aqueous species InI2(H2O)4⁺, singlet state, distorted octahedral geometry
functional: B3LYP-D4/C-PCM with no outer waters
bond distance between In and I: 2.784 Å
distance from In to the nearest coordinated water oxygen: 2.295 Å
length of the longest indium–water bond: 2.304 Å